Simulation summary

Compound  Symmetry  Case  Functional  Lattice strain perpendicular to the (0001) planes [%]
Sb2Se2Te  R3m  +3% biaxial strain in the (0001) plane  PBE+D3(BJ)  -3.269
C  R-3m  -1% biaxial strain in the (0001) plane  rev-vdW-DF2  -0.261
TaWS2Se2  P3m1  +1% biaxial strain in the (0001) plane  r²SCAN+D3(BJ)  -0.282
In2CS  P3m1  +1% biaxial strain in the (0001) plane  PBEsol  -0.477
TiMo3Se3Te5  P3m1  -3% biaxial strain in the (0001) plane  rev-vdW-DF2  2.058
Al2PAs  R3m  -2.4% biaxial strain in the (0001) plane  PBE  1.250
Ba2NF  P-3m1  +4.5% biaxial strain in the (0001) plane  PBE  -1.256
W2C  P-31m  -0.75% biaxial strain in the (0001) plane  r2SCAN  0.779